First-principles data

GeSeS (P21/c) by r²SCAN → electronic permittivity by r2SCAN 5.56
orthorhombic CsDyZnSe3 (Cmcm) by r²SCAN → electronic permittivity by r2SCAN 5.08